DFT results

According to HSE, LiMn(CO<sub>3</sub>)(SO<sub>4</sub>) (P2<sub>1</sub>, monoclinic) has a sizes of the largest moments within atomic spheres (Mn) of 3.47 μB.
At the r²SCAN+rVV10 level, TcBr<sub>3</sub> (Pmmn, orthorhombic) shows an electron density of states mass of 4.4 m_e, an effective density of conduction states at 300 K of 2.3e+20 per cm³, a distance to the next conduction band of its spin of 0.00 eV, a hole mass of 22 m_e, a hole density of states mass of 14 m_e and an effective density of valence states at 300 K of 1.4e+21 per cm³.
At the r²SCAN level, Na3(HSO4)(SO4) (P21/c) shows a hole mass (along b) of 11 m_e and a hole mass (at 5° from c) of 30 m_e.
At the r²SCAN level, NbPd<sub>4</sub>Cu<sub>2</sub> (P1, triclinic) shows a plasma frequency of 2.29 eV, a rms Fermi velocity of 2.37 ×10⁵ m/s, a resistivity times mean free path of 25.2 ×10⁻¹⁶ Ω m², a lowest plasma frequency of 1.68 eV, a highest plasma frequency of 2.79 eV and a resistivity times mean free path along best axis of 18.2 ×10⁻¹⁶ Ω m².
According to r²SCAN, IrPt3Ge4 (Pm) has a mean Bader basin volume (Ir) of 18.6 Å³, a mean Bader basin volume (Pt) of 19.0 Å³ and a mean Bader basin volume (Ge) of 13.4 Å³.
According to r²SCAN, Pd<sub>6</sub>ZnAs (P4/mmm, tetragonal) has a formation energy of -0.28 eV per atom.
At the r²SCAN+rVV10 level, AuSn5Te4 (I4/mmm) shows a band centre from the Fermi level (filled shells, Te 5s) of -11.67 eV, an electrons per atom (filled shells, Te 5p) of 4.2 and a band centre from the Fermi level (filled shells, Te 5p) of -3.28 eV.
At the r²SCAN level, recoil-free γ-ray resonance absorption by ruthenium-99 in Zr<sub>2</sub>CoRu (P4/mmm, tetragonal) shows an isomer shift against Ru metal (Ru) of 0.01 mm/s, a quadrupole coupling (Ru) of 0.06 mm/s, a field gradient Vzz (Ru) of 0.82 ×10²¹ V/m² and a field gradient's asymmetry (Ru) of 0.00.
At the r²SCAN level, VMo<sub>2</sub>Cr (P4/mmm, tetragonal) shows a mean Bader charge (V) of 0.68 e, a mean Bader charge (Mo) of -0.40 e and a mean Bader charge (Cr) of 0.12 e.
According to r²SCAN, K<sub>2</sub>OsO<sub>2</sub>Br<sub>4</sub> (I4/mmm, tetragonal) has a r2SCAN gap without the coupling of 1.97 eV.
At the r²SCAN level, RbGd<sub>2</sub>CuS<sub>4</sub> (Cmcm, orthorhombic) shows a mean Bader charge (Rb) of 0.81 e, a mean Bader charge (Gd) of 1.92 e, a mean Bader charge (Cu) of 0.46 e and a mean Bader charge (S) of -1.28 e.
According to r²SCAN+U, LiMn<sub>2</sub>Fe<sub>2</sub>(PO<sub>4</sub>)<sub>4</sub> (Pm, monoclinic) has a magnetic moment of 0.00 μB per atom.
At the r²SCAN level, Ba<sub>3</sub>Mg<sub>2</sub>Ag<sub>7</sub> (R-3m, rhombohedral) shows a mean Bader basin volume (Ba) of 28.4 Å³, a mean Bader basin volume (Mg) of 8.3 Å³ and a mean Bader basin volume (Ag) of 28.4 Å³.
At the r²SCAN level, Ca<sub>2</sub>RhGa<sub>12</sub> (P4/mmm, tetragonal) shows a unscreened plasma energy of free electrons of 5.01 eV, a least unscreened plasma energy over polarisations of 2.58 eV, a lowest plasmon of 13.94 eV, a sunlight absorbed by an opaque piece of 36 %, a daylight through a 10 nm film of 15 % and a width of hyperbolic range of 0.00 eV.
According to r²SCAN, WCoNi (Imm2, orthorhombic) has a field gradient Vzz (W) of -3.74 ×10²¹ V/m², a field gradient's asymmetry (W) of 0.49, a field gradient Vzz (Co) of -7.47 ×10²¹ V/m², a field gradient's asymmetry (Co) of 0.05, a quadrupole coupling size (Co) of 75.8 MHz and a highest NQR line (Co) of 16.2 MHz.
At the r²SCAN+rVV10 level, TlBr<sub>2</sub> (I4<sub>1</sub>/a, tetragonal) shows a formation energy of -0.71 eV per atom.
At the r²SCAN level, Hf<sub>3</sub>Pt<sub>4</sub> (R-3, rhombohedral) shows a mean Bader charge (Hf) of 1.91 e and a mean Bader charge (Pt) of -1.43 e.
At the r²SCAN level, Pd<sub>3</sub>Sn<sub>2</sub>Ge (P2<sub>1</sub>/m, monoclinic) shows a plasma frequency of 4.74 eV, a rms Fermi velocity of 7.19 ×10⁵ m/s, a resistivity times mean free path of 16.4 ×10⁻¹⁶ Ω m², a lowest plasma frequency of 3.28 eV, a highest plasma frequency of 5.76 eV and a resistivity times mean free path along best axis of 11.4 ×10⁻¹⁶ Ω m².
At the r²SCAN+U level, Ca<sub>2</sub>Fe(BO<sub>3</sub>)<sub>2</sub> (P-1, triclinic) shows a Neel temperature of 11 K, a mean field temperature of 21 K, a Curie Weiss temperature of -20 K, a magnon bandwidth of 2.8 meV, a fastest magnon speed of 1.8 km/s and a slowest magnon speed of 0.47 km/s.
According to r²SCAN, Ba<sub>3</sub>LuPd<sub>2</sub>O<sub>9</sub> (P6<sub>3</sub>/mmc, hexagonal) has a nearest neighbours (Pd–O) of 1.96 Å, a nearest neighbours (Lu–O) of 2.14 Å and a nearest neighbours (Ba–O) of 2.92 Å.
At the r²SCAN level, Li<sub>2</sub>Nb<sub>2</sub>SeS<sub>3</sub> (P3m1, trigonal) shows an electrons per atom (filled shells, Nb 4d) of 4.2, a band centre from the valence band top (filled shells, Nb 4d) of -3.47 eV, an electrons per atom (filled shells, Se 4p) of 4.6, a band centre from the valence band top (filled shells, Se 4p) of -4.22 eV, an electrons per atom (filled shells, S 3p) of 4.7 and a band centre from the valence band top (filled shells, S 3p) of -4.64 eV.
According to r²SCAN, Ba<sub>6</sub>CuAg<sub>2</sub> (P2<sub>1</sub>/c, monoclinic) has a magnetic moment of 0.07 μB per atom.
At the r²SCAN level, Ti2V2Ir (I4/mmm) shows a mean Bader basin volume (Ti) of 10.4 Å³, a mean Bader basin volume (V) of 14.8 Å³ and a mean Bader basin volume (Ir) of 22.6 Å³.
According to r²SCAN, Zr<sub>2</sub>Cr<sub>3</sub>Ru (Cmcm, orthorhombic) has a volume of 16.3 Å³ per atom.
According to r²SCAN, EuGdCuO<sub>4</sub> (I4mm, tetragonal) has an electron effective mass of 0.87 electron masses.
According to r²SCAN, NaAcP<sub>2</sub>S<sub>6</sub> (P-1, triclinic) has a calculated least direct gap of 3.26 eV and a calculated band gap with spin-orbit coupling of 3.26 eV.
According to r²SCAN+rVV10, YCuSnTe<sub>3</sub> (P2<sub>1</sub>/m, monoclinic) has a field gradient Vzz (Sn) of -4.31 ×10²¹ V/m² and a field gradient's asymmetry (Sn) of 0.82.
At the r²SCAN level, ScPt<sub>3</sub>Zn<sub>2</sub> (P4/mmm, tetragonal) shows a mean Bader basin volume (Sc) of 9.8 Å³, a mean Bader basin volume (Pt) of 20.2 Å³ and a mean Bader basin volume (Zn) of 10.2 Å³.
According to r²SCAN, MgZn<sub>3</sub> (P6<sub>3</sub>/mmc, hexagonal) has an interband ε2 (3 eV) of 8.1 and an interband ε2 (5 eV) of 1.5.
At the r²SCAN+rVV10 level, AgBi<sub>2</sub>SnSe<sub>4</sub> (P2/m, monoclinic) shows a reflectance (450 nm) of 62 %, a reflectance (550 nm) of 59 %, a reflectance (633 nm) of 57 % and a reflectance (650 nm) of 56 %.
At the r²SCAN level, HfNiPdPt (Pmmm, orthorhombic) shows a quadrupole coupling size (Ni) of 11.7 MHz, a highest NQR line (Ni) of 5.85 MHz, a field gradient Vzz (Pd) of -7.45 ×10²¹ V/m², a field gradient's asymmetry (Pd) of 0.63, a quadrupole coupling size (Pd) of 119 MHz and a highest NQR line (Pd) of 33.4 MHz.
At the r²SCAN+rVV10 level, Fe<sub>2</sub>NbS<sub>3</sub> (P2<sub>1</sub>/m, monoclinic) shows a site moments (Nb) of -0.48 μB.